Simulation summary

Compound & Symmetry & System & Theory & Remark & Result \\
\hline
amorphous form of Ga$_{2}$O$_{3}$ & - & O atom (bonded to 3 Ga; 2.75 Å from the defect) at interstitial H (charge +1; as a hydroxyl; nearest metals Ga at 2.4 Å, Ga at 2.5 Å, Ga at 3.0 Å, Ga at 3.3 Å and Ga at 3.4 Å) & r²SCAN & not checked against measurements; a learned potential made the glass; without the cell's charged background, about 0.2 eV higher per unit of positive charge; with the core hole its sign may differ & initial-state O 1s core-level shift (CLS) from the mean O binding energy in the defect-free film 0.00 eV; initial-state O 1s core-level shift (CLS) from the same atom's binding energy in the pristine structure 0.13 eV \\
bcc Mo Σ9(114)[1-10] STGB (interstitial B at the boundary) & - & 1 B/(0.21 nm² GB), tension ⊥ GB, T = 0 K, fixed lateral cell, 36-site bicrystal, min. width 4.5 Å, GB–GB distance 14 Å, ε vs. clean bicrystal length, tension > 0 & RPBE & - & normal stress σ at a strain of 18% 34.2 GPa; normal stress σ at a strain of 21% 35.8 GPa; normal stress σ at a strain of 22.5% 36.2 GPa; normal stress σ at a strain of 23.25% 36.3 GPa \\
bond scission of adsorbed AlBr$_{2}$ that gives AlBr* and Br* on tungsten (110) & - & - & harmonic transition-state theory on r2SCAN+rVV10//rev-vdW-DF2 & the same calculation in rev-vdW-DF2 missed its lab check on barriers; a bond is so stretched that an adsorbate may be little more than its pieces; the barrier may be far too high, as the path may not begin at the reactant's lowest pose; the path may not begin at the reactant's pose; the saddle is mainly another motion than the bond's breaking & log10 of the forward rate coefficient in s⁻¹ at 200 °C 6.9; log10 of the forward rate coefficient in s⁻¹ at 300 °C 7.8; log10 of the forward rate coefficient in s⁻¹ at 400 °C 8.5 \\
3C-SiC (F-43m) with P on 3.12% of the C sites (1.5×10²¹ cm⁻³) & - & periodic array of neutral dopants, at the undoped r2SCAN lattice, no spin-orbit coupling & HSE06 on r2SCAN geometries & not checked against measurements & free-electron-to-donor ratio n/N$_{D}$ 1; computed energy gap of the pure host crystal 2.223 eV \\
amorphous multicomponent oxide with In, Ga and Zn cations in a mole ratio of 2:1:2 & - & Zn atom (bonded to 5 O at 1.99 to 2.26 Å), quenched structure 3, no defects & r2SCAN with semicore states & such values missed their lab check; a learned potential made the glass & ⁶⁷Zn C_Q -6.4 MHz \\
gas-phase reaction [Ge(OEt)2]2 → 2 Ge(OEt)2 & - & - & PBE0-D3(BJ) & not checked against measurements & ΔH_298K of dissociation 105.4 kJ mol⁻¹; ΔS(298 K, 1 bar) for the reaction 200 J/(mol K) \\
m-zirconia & - & fluorine–aluminum defect pair (F$_\text{i}$–Al$_\text{Zr}$), charge -2, on the O site with 3 Zr at 2.05 to 2.16 Å, atom: Al with 5 O at 1.83 to 2.14 Å, part of the defect & PBEsol ΔSCF on r2SCAN geometries & such values missed their lab check, which had only other elements & Al 2p core-level shift with respect to Al_Zr in the -1 charge state -0.16 eV \\
one Ag atom on a free-standing octahedral (1T) TiS$_{2}$ monolayer missing one S atom from the upper face and a nearest S atom from the lower face & - & - & r2SCAN+rVV10 & not checked against measurements; the empty opening is metastable & out-of-plane migration barrier through the layer from the landing site 1.20 eV \\
one Sb atom on free-standing monolayer 1T-ZrS2 with two S vacancies, one in each face and as close as they can be & - & - & HSE06+rVV10 on r2SCAN+rVV10 geometries & the same calculation in r2SCAN+rVV10 missed its lab check; may not be converged; the empty opening is metastable & E$_{bind}$ at the most favourable binding site, free-atom reference, positive when bound 4.27 eV; E$_{TS}$ − E$_{free}$ atom for penetration through the sheet -2.42 eV; most favorable site energy, adatom on the perfect sheet as reference -3.88 eV; energy change from an adatom on the pristine sheet to the transition state for crossing the sheet -2.03 eV \\
clean Ge(001)-2×1 & - & reaction In (second layer) + Ge (top layer) → In (top layer) + Ge (second layer) (direct exchange between the top two layers; the two bonded atoms swap places directly, with no adatom or vacancy to help), 2.56 nm² cell & rev-vdW-DF2//r2SCAN+rVV10 & not checked against measurements & energy barrier measured from an intermediate 0.48 eV; activation energy of the reverse reaction 0.91 eV; energetic span of the reaction path (largest rise from any state to a later one) 0.52 eV \\
amorphous Al$_{2}$O$_{3}$ with 7.2 OH/nm² & - & reaction O-H* + Mo(MeCp)(CO)2(NO) → O-Mo(CO)2(NO)* + MeCpH (Mo(MeCp)(CO)2(NO) = dicarbonyl(methylcyclopentadienyl)(nitrosyl)molybdenum) at a full inhibitor layer of bis(dimethylamino)dimethylsilane (bound by SiMe2(NMe2)2 + H* → SiC4H12N* + C2H7N; 1.8 per nm²), less one molecule per cell,, simulation cell cross-section 1.11 nm² & HSE06-D3(BJ)//r2SCAN+rVV10 & not checked against measurements; one patch of a glass that a learned potential made; the slab has a lower form & transition-state energy relative to the separated reactants 0.48 eV; reaction barrier from the adsorbed state 1.57 eV; TS energy on the inhibited surface relative to that on the uninhibited surface, each at its best site 0.27 eV; reaction energy from the separated reactants to the adsorbed products 0.19 eV; reaction energy from the separated reactants to the separated products 0.72 eV \\
bare monoclinic HfO2(-111) & - & etch step *Hf + *OH + HCl(g) → *Hf-Cl + H2O(g) (HCl turning OH into H2O; once the site has reacted with 1 HCl), 1.31 nm² cell & transition-state theory on r2SCAN+rVV10 & not checked against measurements; a barrierless path may exist; the products lie above the transition state & log10 of the kinetic constant in s⁻¹ for the adsorbed molecule passing over the barrier at 25 °C 10.0; log10 of the kinetic constant in s⁻¹ for the adsorbed molecule passing over the barrier at 250 °C 11.0; log10 of the kinetic constant in s⁻¹ for the adsorbed molecule passing over the barrier at 600 °C 11.5 \\
(10-10) surface of GaN with one NH$_{2}$ bonded to each outermost gallium atom and one H to each outermost nitrogen atom & - & etch step *NH + HCl(g) → Cl (on 1 Ga) + *NH-H (HCl splitting its H-Cl bond), supercell cross-section 0.99 nm² & r2SCAN+rVV10 & not checked against measurements; a barrierless path may exist; a higher saddle may lie on the way; the saddle covers only a later part of the step; the saddle covers only part of the step & reverse barrier height 0.20 eV \\
aluminum nitride & - & silicon–germanium defect pair (Si$_\text{Al}$–Ge$_\text{Al}$), most stable configuration of each charge state & DD-r2SCAN & not checked against measurements & relaxation volume at charge -2, Fermi level at the top of the valence band 11.6 Å^3; trace of the relaxation volume tensor for q = -2, E$_{F}$ at the CBM -2.4 Å^3; strain derivative of the defect formation energy, dE_f/dε, for biaxial tension in the (001) plane, q = -2, E$_{F}$ at the VBM -286 meV/%; strain derivative of the defect formation energy for uniaxial stress along [100] (tensile strain positive), charge state -2, E$_{F}$ at the VBM, minimum over defect orientations -116 meV/%; formation energy change per unit tensile strain under [100] uniaxial stress, highest value over orientations, q = -2, E$_{F}$ at the valence band maximum -75 meV/% \\
unimolecular decomposition of ZrClBr$_{3}$(g) to ZrClBr$_{2}$(g) and Br(g) & - & - & PBE0-D3(BJ)//ωB97X-D3(BJ) & not checked against measurements & energy required to break the bond at T = 0 K 4.20 eV \\
Ga dangling bond back-bonded to three N atoms near the interface of Si$_{3}$N$_{4}$ on the polar faces of Al$_{0.25}$Ga$_{0.75}$N & - & 0.6 Å into the Al0.25Ga0.75N from interface 1, the metal face, (0001), of Al0.25Ga0.75N against Si3N4, total charge 0, reaction: Ga• + H2 → Ga-H + H & r²SCAN & one path at one site in one model; the released atom ends up bonded, not free; an end point may not be fully relaxed; the path dips below its start; not checked against measurements & reaction energy, ΔE 0.25 eV \\
amorphous In-Zn oxide (In:Zn = 1:3) & - & O atom (bonded to 2 In and 2 Zn; 3.23 Å from the defect) at interstitial H (charge +1; as a hydroxyl; nearest metals Zn at 2.5 Å, In at 2.6 Å, Zn at 2.6 Å, Zn at 2.6 Å and Zn at 2.6 Å) & r²SCAN & not checked against measurements; a learned potential made the glass; without the cell's charged background, about 0.2 eV higher per unit of positive charge; with the core hole its sign may differ & initial-state O 1s core-level shift (CLS) from the mean O binding energy in the defect-free film -0.15 eV; initial-state O 1s core-level shift (CLS) from the same atom's binding energy in the pristine structure 0.05 eV \\
TiOsSi & Ima2 & r2SCAN structure, axes c < a < b & r2SCAN + SOC & - & v$_{F}$ (Fermi-surface average) 2.84 ×10⁵ m/s \\
TiN(001)/amorphous Al$_{2}$O$_{3}$/TiN(001) with an excess of 5.2 O atoms nm⁻² & - & Al atom (bonded to 3 O at 1.72 to 1.77 Å and 1 N at 1.88 Å; bonded to the added N; 2.6 Å into the amorphous Al2O3 from the electrode's outer plane) at interstitial N (1.0 Å outside the electrode's outer plane) in a stack & r2SCAN ΔSCF & atoms' shifts narrowly missed their lab check; one small model of the interface; the stack has a lower, rebuilt form; includes a wider rearrangement of the stack; atoms move off their sites; the shift's zero is unsure by a few tenths of an eV; the frozen core made Al's shifts 12% off in test molecules & ΔBE(Al 2p) vs. the defect-free a-Al$_{2}$O$_{3}$ average at 3–5.5 Å from the metal -0.79 eV \\
amorphous In-Ga oxide (In:Ga = 2:1) & - & O atom (bonded to 1 In and 2 Ga at 1.84 to 2.10 Å), defect-free, quenched sample 1 & HSE06 on r2SCAN geometries & such values missed their lab check; a learned potential made the glass & ¹⁷O C_Q 4.54 MHz \\
a-Si$_{3}$N$_{4}$ surface bearing 4.3 NH$_{2}$ groups and 4.3 NH groups per nm² & - & reaction Mo(CO)6 → MoC6O6(NH2)* (in which the surface's Si-N bond parts, with what it took from the surface in brackets) at a full inhibitor layer of butyltrihydroxysilane (bound by Si(nBu)(OH)3 + NH2* → SiC4H11O3* + NH3; 3.4 per nm²), lateral cell area 1.16 nm², under 10 Pa of gas & transition-state theory on rev-vdW-DF2//r2SCAN+rVV10 & not checked against measurements; from a constrained structure, not a true saddle; its edge-sharing tetrahedra may be unusually reactive; one patch of a glass that a learned potential made; the final products' energy is unknown; the slab has a lower form; with estimated vibrations & log10 of the net rate per site in s⁻¹ at 150 °C, ignoring competing reactions -49.1; log10 of the net rate per site in s⁻¹ at 250 °C, ignoring competing reactions -39.8; log10 of the net rate per site in s⁻¹ at 350 °C, ignoring competing reactions -33.4 \\
unimolecular decomposition of RuI$_{3}$(g) to RuI$_{2}$(g) and I(g) & - & - & PBE0-D3(BJ)//ωB97X-D3(BJ) & not checked against measurements & energy required to break the bond at T = 0 K 1.68 eV \\
TaN/GaN/TaN stack in short circuit ((0001)-oriented wurtzite film, N-terminated (111) electrodes) & - & 8 cation layers, rock-salt TaN strained to match the film, abrupt interfaces, single domain, layers numbered along the polarization direction & r2SCAN+rVV10 & not checked against measurements; an electrode reconstructed & Bader charge averaged over the cations in cation plane 7 1.62 e; Bader charge averaged over the cations in cation plane 8 1.64 e \\
the gas-phase ligand exchange Sc(N(CH3)2)3 + AlH3 → ScH(N(CH3)2)2 + AlH2(N(CH3)2) & - & - & ωB97X-D3(BJ) & - & R_Sc–N (reacting bond in reactant 1) 2.00 Å; Mayer bond order of the reacting Sc-N bond in the first reactant 0.88; Hirshfeld stockholder charge of the first reactant's scandium atom 0.68 e; bond distance d(Al–H) (reactant 2, reacting bond) 1.59 Å; Al-H Mayer BO (reacting bond, reactant 2) 0.95; q(Al) (Hirshfeld, second reactant) 0.49 e \\